Ti3Nb [#59]
functional: r2SCAN meta-GGA
ε_2^inter(0.5 eV): 67
ε_2^inter(0.75 eV): 46
ε_2^inter(1 eV): 40
ε_2^inter(1.25 eV): 32
ε_2^inter(1.5 eV): 30
ε_2^inter(2 eV): 28

V5Mo4Pd [#123]
functional: r2SCAN meta-GGA
wavelength of the dip in reflectivity: 430 nm
dip reflectance: 55 %

Na2InCrO4 [#10]
functional: r2SCAN+U
DOS effective mass m_d* of the conduction band: 0.41 m_0
CB effective density of states at 300 K: 6.6e+18 cm^-3
separation between the lowest conduction band and the next one of the same spin: 0.18 eV
hole effective mass m_h*: 9.4 m_0
m_h* (DOS): 13 m_0
effective density of states in the valence band at 300 K: 1.2e+21 cm^-3

Y3BiO6 [#36]
functional: r2SCAN meta-GGA
avg. Bader charge (Y): 2.23 e
avg. Bader charge (Bi): 1.77 e
avg. Bader charge (O): -1.41 e

PbAlAtO6 [#149]
functional: r2SCAN shifted to the HSE06 gap
calculated absorption onset relative to the band gap: 0.29 eV
absorption threshold for vertical transitions at α = 10 μm⁻¹: 2.16 eV
optical absorption coefficient for vertical transitions at a wavelength of 589 nm: 8.6 per μm
photovoltaic efficiency limit of a 0.5 μm film from direct optical transitions: 23.4 %

Rb3La3PuO8 [R-3m]
functional: r2SCAN+U
width of the fully spin-polarized energy window below the VBM: 1.22 eV
energy of the other spin channel's band edge above the conduction band minimum: 1.05 eV

LaMgIr2Ge2 [#164]
functional: r2SCAN meta-GGA
D(E_F) with spin-orbit interaction: 0.61 per eV per atom

Sr2Pt2Sb [#71]
functional: r2SCAN+rVV10
strontium 4d density of states at the Fermi energy per eV per strontium atom: 0.13
platinum 5d density of states at the Fermi energy per eV per platinum atom: 0.13
antimony 5s density of states at the Fermi energy per eV per antimony atom: 0.033
antimony 5p density of states at the Fermi energy per eV per antimony atom: 0.19